compound	symmetry	system	theory	remark	result	observed
VRh	Cmmm	+3% biaxial strain in the (100) plane	DFT (PBEsol)	-	lowest optical-branch frequency at the BZ center (negative for an imaginary mode) 131.3 cm⁻¹	-
Ca2Ir	Fm-3m	-	mBEEF	-	volume 27.6 Å³/atom	-
cubic Au3TlTiS4	P-43m, no. 215	-	GW (G0W0@r2SCAN)	-	calculated Eg 1.49 eV	-
TiB	Cmcm	-	BLYP	-	calculated Eg 0.00 eV	TiB (Pnma): band gap = 0 eV (a metal, no gap)
monoclinic Sr2Sc2O5	C2/m, no. 12	-	evGW0@r2SCAN	-	calculated Eg 5.59 eV	-
trigonal CuAuTe2	P3m1, no. 156	-	DFT (PBEsol)	-	elastic-constant Debye temperature TD 116.9 K	-
CdCl3	C2	-	DSH	-	calculated Eg 6.21 eV	-
rhombohedral RbMgAs3O6	R3, no. 146	-	PBEsol+D3	-	heat of formation -1.50 eV/atom	-
orthorhombic Ca2MgAsSb	Cmc2_1, no. 36	-	r2SCAN+rVV10	doubtful: it includes the strain energy of another functional's geometry	heat of formation -1.15 eV/atom	-
Ga4Al2N4SbP	Cm	+3% biaxial strain in the (100) plane	SOGGA	-	volume 14.6 Å³/atom	-
orthorhombic dititanium oxide	Pnnm, no. 58	-	DFT (PBEsol)	-	density of states within about 0.2 eV of the Fermi energy 0.395 states/eV per atom; intraband plasma frequency ωp (isotropic average) 2.661 eV; orientationally averaged ρλ figure of merit 23.21 10⁻¹⁶ Ω m²	-
Sr2SiO4	I4/mmm	-	r2SCAN+D3(BJ)	-	static k value 16.0	-